Compound; Symmetry; System; Method; Remark; Result
monoclinic hafnium dioxide; -; hydrogen–niobium complex (H_i–Nb_Hf), net spin 0 μB at charge +2 and 1 μB at charge +1, in a metastable form at charge +1; r2SCAN + one-dimensional multiphonon theory with HSE06 coupling; "the pair isn't bound at some charges; other routes probably dominate; such values missed their lab check badly, and real capture can be far faster"; electron trapping cross-section at room temperature, direct multiphonon mechanism, trap charge +2 before capture 6.8e-16 cm²
bare Si(100) in the p(2×2) buckled-dimer reconstruction; -; "Cl atom (bonded to Mo, and to Si of the surface; one of 4 alike) of intact adsorbed MoCl5, coverage 0.85 per nm²"; r2SCAN on r2SCAN+rVV10 geometries; "may be in another magnetic state; at best metastable, as a reacted form is lower"; "Bader effective charge of chlorine in the ground state -0.68 e; spread of initial-state Cl 2p3/2 binding-energy shifts over like sites (maximum minus minimum) 0.10 eV"
pristine molybdenum (110) substrate; -; "C atom (in C10H9Ni; bonded to H, 2 C and Ni; one of 4 alike) of reacted NiCp2 (split into C10H9Ni (on Mo) and H (on Mo)), coverage 0.89 per nm²"; r2SCAN on r2SCAN+rVV10 geometries; other products may be lower; "Bader effective charge of carbon in the ground state -0.11 e; Bader charge on core-ionised C, counting the hole's positive charge -1.23 e; increase in the adsorbate's Bader electron population with the core hole (an overestimate of the charge transfer) 0.92; spread of initial-state C 1s binding-energy shifts over like sites (maximum minus minimum) 0.20 eV"
hafnium zirconate; #7; yttrium–tungsten complex (Y_Hf–W_Hf), polar orthorhombic phase, Hf and Zr in alternate (001) planes, charge -1, spin 1, about C1 symmetry; HSE06 hybrid DFT; -; "total hafnium spin population 0.02 electrons; total oxygen spin population 0.41 electrons; total tungsten spin population 1.52 electrons; total yttrium spin population 0.00 electrons; total zirconium spin population 0.05 electrons"
gas-phase silylation Sc(Me-amd)Cp2 + SiH4 → Sc(Me-amd)(SiH3)Cp + CpH; -; Me-amd: N,N'-dimethylacetamidinate; PW6B95-D3(BJ)//ωB97X-D3(BJ); not checked against measurements; reaction enthalpy ΔHr (298 K) 189.0 kJ mol⁻¹
Al7ScN8; #8; silicon interstitial defect (Si_i), an ordered alloy, with the pure elements as reservoirs; HSE06 hybrid DFT; "a lower state may be missing; not checked against measurements"; "ΔHf (EF = E_VBM + Eg/2) 5.50 eV; ground-state defect charge for EF − EV = Eg/2 2 e; formation energy at the VBM for charge state +2 0.15 eV; formation energy at the VBM for charge state 0 7.54 eV"
gaseous Zr(NHtBu)(OMe)3; -; name: (tert-butylamido)trimethoxozirconium; binary-encounter-Bethe (BEB) theory on Hartree-Fock orbitals with an ωB97M-V threshold; not checked against measurements; "electron-impact ionization rate constant (Maxwellian EEDF, Te = 2 eV) 6.4e-16 m³/s; electron-impact ionization rate constant (Maxwellian EEDF, Te = 3 eV) 4.9e-15 m³/s; electron-impact ionization rate constant (Maxwellian EEDF, Te = 5 eV) 3.3e-14 m³/s; electron-impact ionization rate constant (Maxwellian EEDF, Te = 10 eV) 1.8e-13 m³/s"
Na_i in amorphous Ru72B28; -; relaxed from the largest voids, mean over sites; r2SCAN meta-GGA; "not checked against measurements; a learned potential made the glass; other atoms move most in some hops"; E_sol(TS) of the lowest-barrier hop, ref. bulk Na 4.32 eV
(101)-oriented zirconium disilicide surface; #63; C49 structure, axes c < a < b, 13.0 Å slab, relaxed in the 1×1 cell, a cut that shares one atomic plane's atoms between the two sides, with Si outermost on one side and Zr and Si on the other, on the side cut with Si outermost, for the outermost Si atom; r2SCAN meta-GGA; may depend on the slab's thickness; "atomic displacement along the outward surface normal from the bulk-truncated position -0.94 Å; in-plane displacement from the bulk position 1.61 Å; Bader effective charge Q -0.48 e; closest Si–Si separation 2.339 Å"
reaction Al(N(CH3)2)Cl2* → AlCl2* + N(CH3)2* on Al/Cu-terminated θ-CuAl2(101); -; -; optB88-vdW//rev-vdW-DF2; the same calculation in rev-vdW-DF2 missed its lab check; "activation energy from the adsorbed reactant 0.63 eV; ETS − E(gas-phase reactant) -1.56 eV"
an extra Mo atom in amorphous As2Se3; -; Fermi level at mid-gap; DD-PBE0 on r2SCAN geometries; "the same calculation in r2SCAN missed its lab check; a learned potential made the glass; no lower charge was tried; the guest binds to a flaw of the glass in some cells"; most stable charge state 0.00 e
HBr on OH/H-terminated GaAs(110), one OH per top Ga and one H per top As; -; coverage 0.74 per nm², intact; r2SCAN+rVV10; "the surface is metastable, as it has a lower form; at best metastable, as a reacted form is lower in r2SCAN+rVV10"; "total Bader charge summed over the adsorbate atoms, net of nuclear charge 0.01 e; E_vac(after adsorption) − E_vac(before adsorption) -0.15 eV"
hydroxylated α-Al2O3(0001) (15.3 bridging OH/nm²); -; "Ti atom (in Cl2Ti; bonded to 2 Cl, and to 3 O of the surface) of the adsorbed product of the step O-H* + O-TiCl3* → (O)2TiCl2* + HCl (earlier: TiCl4 binds at O-H and loses Cl as HCl), coverage 0.73 per nm²"; r2SCAN+rVV10; the product may have lower forms; "minimum Ti–Cl bond length 2.34 Å; largest bond length d(Ti–Cl) 2.39 Å; height above the topmost non-hydrogen atom of the adsorbate-free surface 1.0 Å"
cation-codoped polar orthorhombic ZrO2 containing Si (3.12% of cation sites) and Sn (3.12% of cation sites); -; stress-free, one quasi-random Zr30SiSnO64 cell, lowest unconstrained path found for polarization reversal in 32 formula units; DFT (PBEsol); "not checked against measurements; the path passes a structure below both polar states"; switching barrier Eb 5.1 meV per formula unit
HCl* dissociation to Cl* + H* on Si-terminated NiSi2(111) at a preadsorbed Ni density of 15.6 nm⁻²; -; 1.15 nm² cell; harmonic transition-state theory on r2SCAN+rVV10//rev-vdW-DF2; the same calculation in rev-vdW-DF2 missed its lab check on clean surfaces' barriers; "lg(k_fwd/s⁻¹) at 200 °C 12.0; lg(k_fwd/s⁻¹) at 300 °C 11.9; lg(k_fwd/s⁻¹) at 400 °C 11.9; log₁₀(k_−1/s⁻¹), reverse step, per site with θ = 1 for each reacting adsorbate, T = 300 °C 7.7; log10 of the reactive sticking coefficient at 300 °C 0.0"
bare TiN(111), ending in Ti; -; Ru atom (bonded to 3 Ti of the surface) of reacted RuO4 (split into Ru (on Ti) and 4 × O (on Ti)), coverage 1.08 per nm²; PBEsol ΔSCF on r2SCAN+rVV10 geometries; "not checked against measurements; other products may be lower; less sure for a transition metal in a compound"; XPS chemical shift of Ru 3d5/2 vs. Ru bonded to 4 O in RuO4(g) (adsorbate-free surface work function added) -11.35 eV
zinc monoxide; -; vanadium-on-zinc substitution, charge +1, 2 unpaired electrons; r2SCAN meta-GGA; -; "V–O interatomic distance (3 closest O neighbours) 1.92 Å; V–O bond-stretching force constant (3 nearest O neighbours) 10.5 eV/Å²; 4th shortest V–O interatomic distance 1.93 Å; V–O stretching force constant for the 4th nearest O atom 9.7 eV/Å²"
amorphous Ga2O3; -; "O atom (bonded to 3 Ga; 2.23 Å from the defect) at interstitial H (charge -1; as H on metal; nearest metals Ga at 1.7 Å, Ga at 1.8 Å, Ga at 2.6 Å, Ga at 2.9 Å and Ga at 3.2 Å)"; r2SCAN meta-GGA; "such values missed their lab check; a learned potential made the glass; usually not the lowest form at this charge"; "¹⁷O C_Q 5.08 MHz; ηQ 0.04"
Al3Pt2; #164; freestanding nanowire (growth direction [0001], diameter 0.81 nm), 17 atoms per repeat, as Al10Pt7; PBEsol on rescaled r2SCAN geometries; this method missed its lab check on elements' work functions; work function 4.53 eV
amorphous Ga-Zn oxide (Ga:Zn = 1:5); -; Zn atom (bonded to 4 O at 1.93 to 2.01 Å), defect-free, quenched sample 7; r2SCAN with semicore states; "such values missed their lab check; a learned potential made the glass"; ⁶⁷Zn NMR quadrupolar coupling parameter C_Q 27.6 MHz
AbbA CbbC Ga2SSe homobilayer of GaSe-type layers, sequence S-Ga-Ga-Se / Se-Ga-Ga-S from the bottom up; -; sites lettered from the bottom, anions in capitals; rev-vdW-DF2 with spin-orbit coupling; not checked against measurements; theoretical band gap Eg 1.60 eV
m-zirconium oxide; -; fluorine–vacancy pair moving on the oxygen sublattice, path: the lowest for long-range travel within one plane, charge +1; DD-r2SCAN; "a rival form or path lies close; not checked against measurements"; "activation volume for migration (positive when the barrier increases with pressure) -0.8 Å^3; strain derivative of the migration barrier for biaxial strain in the (001) plane (tensile positive) 3 meV/%; strain derivative of the migration barrier for uniaxial stress along [100] (tensile strain positive) -13 meV/%"
beta-Si3N4 (0001) (clean surface); -; "C atom (in CHO; bonded to H and O, and to N of the surface) of reacted HCOOH (split into OH (on Si) and CHO (on N and Si)), coverage 0.67 per nm²"; PBEsol ΔSCF on r2SCAN+rVV10 geometries; "its lab check passed, but had no case like this; the surface is metastable, as it has a lower form; other products may be lower; less sure, as electrons probably drifted into a level that the hole pulls down"; C 1s binding energy (referenced to the vacuum level of the adsorbate-free surface, calibrated to one measured line) 293.42 eV
gallium mononitride; -; indium–iron complex (In_Ga–Fe_Ga), net spin 4 μB at charge +1 and 5 μB at charge 0; HSE06 hybrid DFT; -; "offset ΔQ of the potential energy curve minima for charge states +1 and 0 1.03 amu^½ Å; maximum displacement of any atom between the q = +1 and q = 0 geometries 0.08 Å"